DFT results

Q: What does PBEsol give for NbWRuC (space group P-6m2)?
A: The volume is 13.1 Å³ per atom.

Task: estimate the PBEsol result for KLi2Sb (space group Pmmn).
Answer: volume 26.8 Å³ per atom